Simulation summary

formula & symmetry & theory & result \\
\hline
LaNbF7 (lanthanum niobium fluoride) & P2_1/c & r²SCAN+rVV10 & mass density 4.97 g/cm3; energy above the convex hull of competing phases 17 meV atom⁻¹; atomization energy per atom 5.74 eV/atom \\
ScAl(BO3)2 & R-3 & DFT (r2SCAN) & mass density 3.53 g/cm3; energy above the convex hull of competing phases 2 meV atom⁻¹; atomization energy per atom 6.82 eV/atom \\
Bi2O2(SO3) & Pnma & r²SCAN+rVV10 & mass density 7.90 g/cm3; energy above the convex hull of competing phases 103 meV atom⁻¹; atomization energy per atom 4.18 eV/atom \\
Sc2InN3 (scandium indium nitride) & P4/nmm & DFT (r2SCAN) & mass density 4.43 g/cm3; energy above the convex hull of competing phases 61 meV atom⁻¹; atomization energy per atom 5.56 eV/atom; DOS at EF 0.10 per eV per atom \\